Calculated properties

Within scalar-relativistic ωB97M-V, an isolated neutral Re–Re atom pair (lowest-energy spin-unrestricted solution found) (remark: unlike r2SCAN's) is found to have a N↑ − N↓ at 0.45 Å separation of 0.00 and a N↑ − N↓ at 2 Å separation of 0.00.